Calculated properties

Q: What does PBEsol give for KNaC2N2 [Pmc21] (remark: doubtful: the cell and its end members may not have kept one structure)?
A: The alloy formation enthalpy from the Pnma parent compounds KCN and NaCN is 5.318 meV/atom.